First-principles data

Cs2AgPtO4 in Amm2, no. 38 | hybrid DFT (HSE06) | magnitude of the largest Pt magnetic moment within atomic spheres 0.45 Bohr magnetons | magnitude of the largest O magnetic moment within atomic spheres 0.11 Bohr magnetons